First-principles data

compound  symmetry  method  remark  result
Pt2TiGa  #59  r2SCAN  metallic, and in good metals electrons carry most of the heat  K/G 6.02; longitudinal speed of sound 4.25 km/s; speed of sound (transverse waves) 1.57 km/s; average sound speed v_avg 1.78 km/s; θ_Debye 215 K; κ_min 0.68 W/mK
Y2InGe  #11  r2SCAN  -  C_abs/V of a small sphere in water (400–700 nm) 14 μm²/μm³; C_abs/V of a small sphere in water (700–1350 nm) 8.0 μm²/μm³
C8H4Cu3N7  #15  r2SCAN+SOC  -  energy separation of the spin-split valence bands 0.00 meV; α (VB spin splitting) 0.00 eV Å; spin-splitting energy ΔE (CB) 0.00 meV; spin-splitting coefficient α_CB 0.00 eV Å
MgNi5Al4  P4/mmm  r2SCAN  -  principal EFG component V_zz at the Mg site -0.39 ×10²¹ V/m²; asymmetry parameter of the electric field gradient at Mg 0.00; modulus of the magnesium nuclear quadrupole coupling e²Qq/h 1.87 MHz; highest Mg NQR frequency 0.560 MHz
Na4CrSbO6  #5  r2SCAN+U  -  hole effective mass along the b axis 11 m_0; hole mass 6° off the a-axis 28 m_0; m_h* (6° from c*) 46 m_0
Co2NiZnC  #123  r2SCAN  -  calculated band gap E_g 0.00 eV
ScNi5  #216  r2SCAN  -  shortest Ni–Ni bond length 2.32 angstrom; shortest Sc–Ni bond length 2.75 angstrom
Pt3Ga2Sb  #63  r2SCAN  -  ρλ along the worst axis 15.5 ×10⁻¹⁶ Ω m²
CaYPd2  #123  r2SCAN  -  bandwidth of hyperbolic dispersion 0.00 eV; ⟨ε_2^inter⟩ (800–2500 nm) 23
Y2Ni4RhSi3  #115  r2SCAN  -  density of states at the Fermi level 0.76 per eV per atom
NaZnO  #12  r2SCAN  -  volume per atom 17.5 Å³ per atom
ScTaRu  #139  r2SCAN  -  unscreened Drude plasma frequency ħω_p 2.90 eV; lowest principal unscreened plasma frequency 1.53 eV; ħω of the lowest plasmon 11.39 eV; total solar absorptance of an opaque surface 46 %; T_vis of a 10 nm film 19 %; bandwidth of hyperbolic dispersion 0.00 eV